- InGaZnO4 quenched into the amorphous state at 270 K ps⁻¹, Zn atom (bonded to 4 O; 2.46 Å from the defect) at an O vacancy (charge +2; the missing O was bonded to 1 In, 1 Ga and 2 Zn; nearest metals In at 2.2 Å, Ga at 2.4 Å, Zn at 2.4 Å, Zn at 2.5 Å and In at 3.6 Å): HSE06 on r2SCAN geometries (remark: such values missed their lab check; a learned potential made the glass) zinc-67 quadrupolar coupling C_Q 43.3 MHz